Computed values

Q: What does HSE06-D3(BJ)//r2SCAN+rVV10 with a CCSD(T) cluster correction give for the etch step (*Si)(*SiH)2SiF + H2O(g) → (*SiH)2SiF(OH) + *SiH (H2O breaking the Si-Si back bond) on Si(110), with one H on each top Si atom (1.25 nm² cell) (remark: not checked against measurements)?
A: The binding energy of the reactant to the surface (negative if bound) is -0.20 eV and the reaction energy from separated reactants to product is -0.53 eV.